## monoclinic HfO2 (P21/c), S on O's site, charge +2, on the O site with 3 Hf at 2.04 to 2.14 Å
DFT-r2SCAN results
remark: such values missed their lab check, which had only other elements; the frozen core may make Hf's shifts 10 to 20% too large
initial-state Hf 4f core-level binding-energy shift relative to the perfect crystal (single atom 2.3 Å from the defect center, lower value of the 2 inequivalent sites at that distance): 0.45 eV
initial-state chemical shift of the hafnium 4f binding energy, referenced to the perfect lattice, for the atom with the higher value of 2 distinct kinds lying 2.3 Å from the centre of the defect: 0.56 eV
initial-state Hf 4f BE shift vs. pristine bulk (one atom, 2.8 Å from defect center): 0.56 eV
initial-state Hf 4f BE shift vs. pristine bulk (one atom, 3.2 Å from defect center): 0.55 eV